Computed values

DFT-HSE06 run on AlPOTe₂Se (P1) (remark: doubtful: it includes the strain energy of another functional's geometry) finished: E_mix (ref. AlPOSe₃ and AlPOTe₃, both P1) = 6.355 meV per atom
r²SCAN+D3(BJ) run on AlPOTeSe₂ (P1) (remark: doubtful: it includes the strain energy of another functional's geometry) finished: E_mix (ref. AlPOSe₃ and AlPOTe₃, both P1) = 5.648 meV per atom